[PBEsol] OsRuN4 (P2/m), (1+1) SL: S-wave velocity of the polycrystalline material = 4.438 km/s, Debye temperature from elastic constants = 709.3 K
[optB88-vdW] CaCu2Sn2 (C2/m) (remark: doubtful: it includes the strain energy of another functional's geometry): ΔEf = -0.25 eV/atom
[r2SCAN] HfGa2 (P6/mmm): electronic DOS in a window of about ±0.4 eV centered on the Fermi energy = 0.190 states/eV per atom
[HSE06] Ti3Mn3O (P31m), (1+1) SL (remark: doubtful): magnetic moment per atom = 1.24 μB per atom
[PBEsol] Hf3Zr3FeSe2 (P31m), 2 + 2 superlattice: electronic DOS in a window of about ±0.4 eV centered on the Fermi energy = 0.715 states/eV per atom
[r2SCAN] BiSbNb2O8 (Cm), (2+2) SL: mean Bi–neighbor distance (7 nearest neighbors) = 2.462 Å, mean Sb–neighbor distance (7 nearest neighbors) = 2.418 Å
[r2SCAN+rVV10] MnAlB (C2/m): ΔEf = -0.22 eV/atom
[SevenNet-l3i5 (machine-learned potential)] La2SeSF2 (P4mm), (1+1) SL: Hill-averaged shear modulus GH = 34.10 GPa, E_VRH = 90.96 GPa, maximum phonon frequency at Γ (simulation cell) = 302.0 cm⁻¹, Poisson's ratio (Hill) = 0.334, polycrystalline P-wave velocity = 4.816 km/s, S-wave velocity of the polycrystalline material = 2.405 km/s
[PBEsol] InSn (P-3m1), (2+2) SL: atomic volume = 26.0 Å3/atom
[SevenNet-0 (machine-learned potential)] CaMgZn2O2S2 (P3m1), 1 + 1 superlattice: Hill-averaged shear modulus GH = 34.03 GPa, E_VRH = 89.40 GPa, maximum phonon frequency at Γ (simulation cell) = 555.4 cm⁻¹, Poisson's ratio (Hill) = 0.313, polycrystalline P-wave velocity = 5.841 km/s, S-wave velocity of the polycrystalline material = 3.045 km/s
[SCAN+rVV10] BaSr3In4As4 (I4mm) (remark: doubtful: it includes the strain energy of another functional's geometry): ΔEf = -0.84 eV/atom
[PET-OMat-S+D3(BJ) (machine-learned potential)] Rb2Al2AsP (P2/c), (2+2) SL: Hill-averaged shear modulus GH = 20.27 GPa, E_VRH = 50.04 GPa, Poisson's ratio (Hill) = 0.234, polycrystalline P-wave velocity = 4.080 km/s, S-wave velocity of the polycrystalline material = 2.403 km/s, Debye temperature from elastic constants = 267.3 K
[HSE06+D3] TiBrClI2 (Cmmm), (1+1) SL: average distance from Cl to the nearest atom = 2.238 Å
[HSE06] Y4Zn2MgAl (P4/mmm), 1 + 1 superlattice: electronic DOS in a window of about ±0.4 eV centered on the Fermi energy = 0.550 states/eV per atom
[r2SCAN] Zr2Ir4SnSi (Amm2), (1+1) SL: crystallographic density Dx = 13.44 g/cc, mean nearest-neighbour distance = 2.613 Å, a = 7.249 Å, lattice constant b = 3.437 Å, unit-cell edge length c = 10.89 Å, mean Si–neighbor distance (9 nearest neighbors) = 2.678 Å
[v2-sregTM] Co2Cu3Pd3 (Pmmm), (1+1) SL (remark: doubtful: the run may have ended in a false, metastable or unconverged electronic or spin state): magnetic moment per atom = 0.56 μB per atom
[r2SCAN] SnGeSe4 (P222_1), (2+2) SL: median of the optical transition energies = 4.942 eV
[LDA] Ta3Au (P4/mmm): electronic DOS in a window of about ±0.4 eV centered on the Fermi energy = 0.850 states/eV per atom
[r2SCAN] ZrHfO4 (I41/a): crystallographic density Dx = 8.302 g/cc, mean nearest-neighbour distance = 2.052 Å, a = 5.066 Å, unit-cell edge length c = 10.40 Å, mean Hf–neighbor distance (4 nearest neighbors) = 2.046 Å
[LDA] CrFe2Ru (I-4m2): magnetic moment per atom = 0.00 μB per atom
[HSE06] Ca2PtRhSi2 (P-4m2), 1 + 1 superlattice: electronic DOS in a window of about ±0.4 eV centered on the Fermi energy = 0.347 states/eV per atom
[LDA] MnFeIr4Co2 (Pmmm), (1+1) SL (remark: doubtful: it includes the strain energy of another functional's geometry): ΔEf = -0.05 eV/atom
[PET-OMAD-S (machine-learned potential)] MoWN4 (P-6m2), (1+1) SL: ΔEf = -0.48 eV/atom
[PBEsol] Ba3STeSe (P2/c), 2 + 2 superlattice: hole effective mass mh* harmonically averaged over directions = 0.464 m_0
[MS-B86bl] CdHfPd2 (Fm-3m) (remark: doubtful: it includes the strain energy of another functional's geometry): ΔEf = -0.63 eV/atom
[r2SCAN] TiTa (Pmmn): ΔEf = 0.07 eV/atom
[LAK] NbIr3 (P6_3/mmc): computed bandgap = 0.00 eV
[r2SCAN] Hf4PdCu (Cmmm): a = 4.485 Å, lattice constant b = 11.26 Å, unit-cell edge length c = 4.480 Å, crystallographic density Dx = 12.97 g/cc, mean nearest-neighbour distance = 2.860 Å, mean Hf–neighbor distance (12 nearest neighbors) = 3.028 Å
[PBEsol] ZrVPt4Ga2 (P-3m1), (2+2) SL: crystallographic density Dx = 13.69 g/cc, mean nearest-neighbour distance = 2.596 Å, a = 4.228 Å, unit-cell edge length c = 16.64 Å, mean Zr–neighbor distance (14 nearest neighbors) = 3.025 Å, mean V–neighbor distance (14 nearest neighbors) = 2.921 Å
[PBEsol] LiBa2CuO4 (P4/mmm): atomic volume = 14.9 Å3/atom
[PBEsol] NbCoSi (F-43m) (remark: doubtful): mean electronic dielectric constant ε∞ = 22.53, directionally averaged long-wavelength refractive index = 4.747
[LDA] ZrS2 (R-3m): atomic volume = 21.5 Å3/atom